r2SCAN ΔSCF on r2SCAN+rVV10 geometries run on 0.25 ML O(hcp)/Ru(0001)-(2×2), surface Ru atom (bonded to 9 Ru, and to O of the adsorbate; 1.2 Å below the adsorbate-free surface's top heavy atom) beside the adsorbed product of the step H2O → OH* + H* (H2O dissociates at a bond to H), surface coverage 0.99 nm⁻² (remark: the product may have lower forms) finished: Ru 3d5/2 BE (vs. EF, one-point calibration to experiment) = 279.77 eV, EB(Ru 3d5/2) − EB(substrate Ru 3d5/2) = -0.22 eV, initial-state Ru 3d5/2 chemical shift referenced to the substrate signal = -0.16 eV, final-state (screening) contribution to the Ru 3d5/2 binding energy shift from the substrate line = -0.06 eV
PBEsol ΔSCF on r2SCAN+rVV10 geometries run on bare (110) face of RuAl, surface Ru atom (bonded to 6 Al and 4 Ru, and to O of the adsorbate; 0.1 Å above the adsorbate-free surface's top heavy atom) beside intact adsorbed SiMe3(OMe), surface coverage 1.00 nm⁻² (remark: its lab check passed, but had no case like this; its calibration, in a metal, may not carry over; at best metastable, as a reacted form is lower) finished: Ru 3d5/2 BE (vs. EF, one-point calibration to experiment) = 278.77 eV